First-principles data

r2SCAN with the gap of HSE06, with independent particles run on MgZn3S4 (P-43m) finished: film extinction coefficient at 633 nm = 0.00, n_film(633 nm) = 2.27
r2SCAN with the gap of HSE06, with independent particles run on orthorhombic CaTi₂SnO₆ (Amm2, No. 38) finished: film extinction coefficient at 633 nm = 0.00, n_film(633 nm) = 2.27
r2SCAN with the gap of HSE06, with independent particles run on monoclinic Cu₂Ta₄O₁₁ (C2/c, No. 15) finished: film extinction coefficient at 633 nm = 0.00, n_film(633 nm) = 2.36
r2SCAN with the gap of HSE06, with independent particles run on monoclinic CaTiGeO₅ (C2/c, No. 15) finished: film extinction coefficient at 633 nm = 0.00, n_film(633 nm) = 2.03